First-principles data

At the PBEsol+DMFT level, Sc on the Ca site in Ca2NbNi3As4 in C222, #21 (1 in every 6 substituted) shows a largest lasting moment of a d shell in the paramagnet of 0.261 μB and a largest instantaneous moment of a d shell of 1.780 μB. According to GGA-PBEsol, the (100) surface of Ag2CuSnSe4 in I-42m (11.4 Å film) has a surface energy of 0.53 J/m2. At the GGA-PBEsol level, a neutral Hf monovacancy in Hf2Cr3Ir in P63/mmc, #194 (cell size N_atoms = 36) shows a density of states within about 0.4 eV of the Fermi level of 0.962 states/eV per atom. According to GGA-PBEsol, Cr on the Ti site in ZrTiMoCu in F-43m, #216 (1 in every 8 substituted) (remark: doubtful) has a substitution energy of 1.36 eV. According to rev-vdW-DF2, a neutral Se monovacancy (site 2 of 2) in PbCd2Se3 in C2/c, #15 (supercell size: 36 atoms, reference: pure elements) (remark: doubtful: it includes the strain energy of another functional's geometry) has a formation energy of 1.99 eV. According to LDA, La2Zn6Ge3 in P-62m (remark: doubtful: it includes the strain energy of another functional's geometry) has a formation energy of -0.45 eV/atom. At the r²SCAN level, VTe4 in P4/mcc shows a theoretical band gap of 0.00 eV. According to GGA-PBEsol, the LaRuSn3 (100) surface in I4mm, #107 (slab thickness = 7.1 Å) has a density of states within about 0.2 eV of the Fermi level of 0.733 states/eV per atom. According to r²SCAN+D3(BJ), a neutral Ga monovacancy (site 2 of 4) in La2Au3Ga5 in P-4m2, #115 (supercell size: 30 atoms, reference: pure elements) (remark: doubtful: it includes the strain energy of another functional's geometry) has a formation energy of 0.97 eV. At the HSE level, a (010) thin film of Sc3RhGaAl2Sn2 (thickness ≈ 12 Å, indexed as {10-10} in the underlying hexagonal cell, Mg substituted for the outermost Sc) shows a work function of 3.85 eV. At the HSE level, HfTa2Cr8Al in P3m1, #156 shows a density of states within about 0.4 eV of the Fermi level of 0.482 states/eV per atom. According to PBEsol+DMFT, the (100) surface of FeIr2Rh in I4/mmm (7.6 Å film) has a largest lasting moment of a d shell in the paramagnet of 2.708 μB and a largest instantaneous moment of a d shell of 2.899 μB.